Q: What does HISS give for a self-trapped hole center in the peroxide configuration (q = +2) in a low-density (4.75 g/cm³) a-InGaZnO4 model (at most a few Å from an O site at E_VBM, starting coordination 3 × Zn (r = 2.00, 2.07, 2.18 Å) + 1 × In (r = 2.20 Å)) (remark: a learned potential made the glass; not checked against measurements, and a related check on crystals missed; one site in one model)?
A: The transition level ε(2+/0) measured down from the CBM is 2.47 eV and the transition level ε(2+/0) measured from the VBM is 0.99 eV.